Compound, Symmetry, System, Method, Result
YScSi2O7, C2, +3.6% biaxial strain in the (001) plane, PBEsol, lowest optical phonon at the zone centre (negative if imaginary) 110.7 cm⁻¹; mean electronic relative permittivity 3.485; long-wavelength refractive index (mean over directions) 1.867
Al2PAs, P3m1, -, r2SCAN, lowest optical phonon at the zone centre (negative if imaginary) 52.57 cm⁻¹; mean electronic relative permittivity 7.762; long-wavelength refractive index (mean over directions) 2.786; birefringence (extraordinary less ordinary index) 0.000